{"formula": "tetragonal LaAc2V2N6", "sg": "I4/mmm", "xc": "r²SCAN", "bulk modulus [GPa]": 150}
{"formula": "hexagonal Ti4Ge2N3", "sg": "P6_3/mmc", "xc": "r²SCAN", "bulk modulus [GPa]": 197}
{"formula": "tetragonal TaIr3Pd2", "sg": "P4mm", "xc": "r²SCAN", "bulk modulus [GPa]": 273}
{"formula": "elpasolite Cs2NaLaF6", "sg": "Fm-3m", "xc": "r²SCAN", "bulk modulus [GPa]": 35}
{"formula": "monoclinic CaLaCoNiAl4", "sg": "P2_1/m", "xc": "r²SCAN", "bulk modulus [GPa]": 65}
{"formula": "rhombohedral Li6Ag3Ta15O44", "sg": "R-3", "xc": "r²SCAN", "bulk modulus [GPa]": 164}
{"formula": "tetragonal CsSc4FePtTe2", "sg": "P4/mmm", "xc": "r²SCAN", "bulk modulus [GPa]": 35}
{"formula": "fcc La", "sg": "Fm-3m", "xc": "r²SCAN", "bulk modulus [GPa]": 23, "measured": "bulk modulus 24.8 GPa (fcc)"}
{"formula": "tetragonal ZnCrO4", "sg": "I-4", "xc": "r²SCAN", "bulk modulus [GPa]": 6}
{"formula": "tetragonal Sr3SiO5", "sg": "I4/mcm", "xc": "r²SCAN", "bulk modulus [GPa]": 96}
{"formula": "hexagonal Ti16Ga7C8Br", "sg": "P-6m2", "xc": "r²SCAN", "bulk modulus [GPa]": 145}
{"formula": "triclinic NiTcSi14N32", "sg": "P-1", "xc": "r²SCAN", "bulk modulus [GPa]": 339}
{"formula": "Be2SnGeAs4", "sg": "P2221", "xc": "r2SCAN+rVV10", "bulk modulus [GPa]": 74}
{"formula": "monoclinic SrFeGe2", "sg": "P2_1/m", "xc": "r²SCAN", "bulk modulus [GPa]": 63}
{"formula": "Sc33As8S32", "sg": "C2/m", "xc": "r2SCAN+rVV10", "bulk modulus [GPa]": 66}
{"formula": "tetragonal Na2NdPd2", "sg": "P4/mbm", "xc": "r²SCAN", "bulk modulus [GPa]": 38}